We ran HSE06 on r²SCAN geometries on a Ga atom (bonded to 4 O at 1.85 to 1.89 Å) in a-InGaZnO4 (low density, 5.53 g/cc) (defect-free, melt-quenched sample 2) (remark: such values missed their lab check; a learned potential made the glass) and found that its quadrupole coupling C_Q of ⁷¹Ga is -11.1 MHz.

When an isolated W adatom on the bare ZrN(100) surface is calculated with r²SCAN+rVV10 (remark: the program warned about an electronic state), the distance to the nearest N atom (at its lowest site) is 1.94 Å, the height above the clean surface's outermost atom (at its lowest site) is 1.72 Å, the Bader charge (at its lowest site) is -0.57 e and the magnitude of its Hirshfeld spin moment (at its lowest site) is 0.00 μB.